First-principles data

SiH3Cl (chlorosilane) (Cmc2_1, no. 36) | r2SCAN+D3(BJ) | atomic volume: 15.8 Å³/atom
CdCa2Te3 (Immm, no. 71) | DFT (r2SCAN) | lowest ω_opt(Γ) (< 0 if imaginary): -31.19 cm⁻¹